DFT results

| compound | symmetry | functional | remark | result |
|---|---|---|---|---|
| SnV₃O₉ | Cc, #9 | Boltzmann equation in the hybrid HSE06 | - | coherence (tunnelling) conductivity normalised to total κ_L at 300 K (HSE06 + BTE) 54.16 %; average phonon broadening relative to mode frequency at 300 K from the BTE with the HSE06 hybrid functional 6.63 % |
| Tc₂N | P6₃/mmc, #194 | r2SCAN+rVV10, for the best-conducting or the mean polarisation | above a zero of ε1 at 0.89 eV that is too damped to count | lowest plasmon energy for the most conductive or the average polarisation 12.30 eV |